Simulation summary

At the a mean-field microkinetic model on optB88-vdW//rev-vdW-DF2 (worse than guessing on published processes) level, thermal ALD of ruthenium on Ru(10-15) with RuCp(CO)2Et as the precursor and H2O as the co-reactant (doses: 10 Pa for 2 s then 100 Pa for 10 s, with 5 s purges) (remark: this model missed its lab check; every site acts as a step edge in the model; the precursor already loosens a ligand as it lands; the model has no sink for the precursor's carbon, so any that stays limits growth) shows a low-temperature edge of the ALD window for temperatures scanned from 50 to 400 °C of 200 °C.